Simulation summary

| Crystal | Space group | Theory | Formation energy [eV per atom] |
|---|---|---|---|
| orthorhombic Lu1 Mn2 Ru2 Sc1 Si4 | C222 | DFT-PBEsol | -0.73 |